- InGaZnO4 in P2/m, W on Ga's site, Ga and Zn ordered in rows, charge +1, spin 1, about Cs symmetry, nucleus: W with 5 O at 1.88 to 2.14 Å, part of the defect and with the most spin: DD-PBE0 on HSE06 geometries (remark: transition-metal guests' couplings missed their lab check; much of the isotropic part may be the PAW potential's error; the PAW potential made test molecules' isotropic parts too large; the orbital term is left out, and may be large; the isotropic part lacks core polarization) ¹⁸³W Fermi contact coupling a_iso -183 MHz
- hafnium zirconate in Pc, no. 7, W_Hf–H_i pair, polar orthorhombic phase, Hf and Zr in alternate (001) planes, charge -2, spin 1/2, about C1 symmetry, nucleus: W with 1 H at 1.71 Å, 6 O at 2.06 to 2.29 Å and 1 Zr at 2.91 Å, part of the defect and with the most spin: PBEsol on HSE06 geometries (remark: transition-metal guests' couplings missed their lab check; much of the isotropic part may be the PAW potential's error; the PAW potential made test molecules' isotropic parts too large; the orbital term is left out, and may be large; the isotropic part lacks core polarization) ¹⁸³W Fermi contact coupling a_iso -63.4 MHz